Calculated properties

formula & symmetry & theory & remark & result \\
\hline
orthorhombic zinc(II) chloride & - & r2SCAN+rVV10 and r2SCAN & signs depend on the cell's orientation & piezo constant e15 -0.12 C/m2; piezo constant e24 -0.10 C/m2; piezo constant e31 -0.05 C/m2; piezo constant e32 -0.15 C/m2; piezo constant e33 0.27 C/m2 \\
Rb5Fe3O6 & I-42d & r2SCAN+U and HSE06 & signs depend on the cell's orientation & piezo constant e14 -0.01 C/m2; piezo constant e36 0.10 C/m2 \\
Ba2MgHfS5 & Cmc2_1 & r2SCAN+rVV10 and r2SCAN & signs depend on the cell's orientation & piezo constant e15 0.16 C/m2; piezo constant e24 0.05 C/m2; piezo constant e31 -0.09 C/m2; piezo constant e32 0.19 C/m2; piezo constant e33 0.55 C/m2 \\
K3LiP2O7 & C222_1 & DFT-r2SCAN & signs depend on the cell's orientation & piezo constant e14 0.03 C/m2; piezo constant e25 0.04 C/m2; piezo constant e36 0.15 C/m2 \\
SrLaMgRuO6 & Pc & r2SCAN and HSE06 & signs depend on the cell's orientation & piezo constant e31 -0.12 C/m2; piezo constant e32 0.20 C/m2; piezo constant e33 0.03 C/m2; piezo constant e35 -0.10 C/m2 \\
CaBiO3 & R3 & DFT-r2SCAN & signs depend on the cell's orientation & piezo constant e11 -0.66 C/m2; piezo constant e14 -0.15 C/m2; piezo constant e15 0.42 C/m2; piezo constant e22 -0.26 C/m2; piezo constant e31 1.01 C/m2; piezo constant e33 0.80 C/m2 \\
ferric metaphosphate & Cc & r2SCAN+U and HSE06 & signs depend on the cell's orientation & piezo constant e11 -0.03 C/m2; piezo constant e12 -0.04 C/m2; piezo constant e13 -0.01 C/m2; piezo constant e15 -0.01 C/m2; piezo constant e24 0.02 C/m2; piezo constant e26 0.00 C/m2 \\
Sc4Ti3O12 & P1 & DFT-r2SCAN & signs depend on the cell's orientation & piezo constant e31 0.43 C/m2; piezo constant e32 0.16 C/m2; piezo constant e33 0.66 C/m2; piezo constant e34 -0.10 C/m2; piezo constant e35 -0.15 C/m2; piezo constant e36 0.13 C/m2 \\
SnGe2Si & I-42d & DFT-r2SCAN & signs depend on the cell's orientation & piezo constant e14 0.00 C/m2; piezo constant e36 -0.04 C/m2 \\
MgZn2Te3 & Cc & r2SCAN+rVV10 and r2SCAN & signs depend on the cell's orientation & piezo constant e11 0.02 C/m2; piezo constant e12 -0.02 C/m2; piezo constant e13 0.00 C/m2; piezo constant e15 0.01 C/m2; piezo constant e24 0.01 C/m2; piezo constant e26 -0.02 C/m2 \\
SrSn3S4 & Pm & r2SCAN+rVV10 and r2SCAN & signs depend on the cell's orientation & piezo constant e11 -0.35 C/m2; piezo constant e12 -0.02 C/m2; piezo constant e13 0.03 C/m2; piezo constant e15 -0.27 C/m2; piezo constant e24 -0.42 C/m2; piezo constant e26 -0.09 C/m2 \\
RbGeB3O7 & Pna2_1 & DFT-r2SCAN & signs depend on the cell's orientation & piezo constant e15 0.06 C/m2; piezo constant e24 0.10 C/m2; piezo constant e31 0.04 C/m2; piezo constant e32 0.09 C/m2; piezo constant e33 -0.14 C/m2 \\